Task: estimate the BEEF-vdW result for a neutral interstitial nitrogen atom in Mo2Ir3Rh3 in P-6m2, no. 187 (24-atom cell).
Answer: electronic density of states near the Fermi level (within about 0.4 eV) 0.807 states/eV per atom

Q: What does HSE06 hybrid DFT give for Ru6Cu2IrCo6 in Cm, no. 8 (remark: not the ground state)?
A: The calculated E_gap is 0.00 eV.

Task: estimate the r2SCAN meta-GGA result for a neutral vacancy on the tin sublattice in Ti6ZnSn in Pm-3, no. 200 (32-atom cell, from the pure elements).
Answer: energy of formation 3.87 eV

Q: What does r2SCAN meta-GGA give for lead incorporated on the germanium sublattice (next to 6 Pd and 3 Ti) in TiPdGe in P-62m, no. 189 (11.1% Pb)?
A: The lattice constant a is 6.653 Å, the c is 3.758 Å, the average of the 9 shortest interatomic distances from the doping site is 2.751 Å and the ΔV/V (per-atom volumes) is 2.957 %.

Task: estimate the OFR2 result for silver incorporated on the tin sublattice in α-tin(II) oxide (1 in 16) (remark: doubtful: it includes the strain energy of another functional's geometry).
Answer: substitution energy 1.87 eV

Q: What does HSE06 hybrid DFT give for phosphorus incorporated on the oxygen sublattice in Zr4C3O in Cmmm, no. 65 (1 in 4) (remark: doubtful: it includes the strain energy of another functional's geometry)?
A: The substitution energy is 4.00 eV.

Task: estimate the DFT (PBEsol) result for a neutral vacancy on the indium sublattice in Ca3InNSb2 in Immm, no. 71 (35-atom cell).
Answer: electronic density of states near the Fermi level (within about 0.4 eV) 0.502 states/eV per atom

Task: estimate the r2SCAN meta-GGA result for MnCo3Ga2 in Cmmm, no. 65.
Answer: lattice constant a 4.015 Å, length of lattice vector b 12.03 Å and c 2.903 Å